First-principles data

## Ga2 In1 P3 in P3m1, no. 156
r2SCAN+rVV10 results
total magnetic moment per atom: 0.00 Bohr magnetons per atom

## Au1 Cu1 In1 Sb1 in P3m1, no. 156
r²SCAN results
total magnetic moment per atom: 0.00 Bohr magnetons per atom